Calculated properties

Os2Al3 in I4/mmm, antisite disorder, long-range order parameter 0.75, where 1 is ordered and 0 random, begun with parallel moments / LDA on PBEsol geometries / maximum magnitude of the on-site magnetic moment: 0.84 Bohr magnetons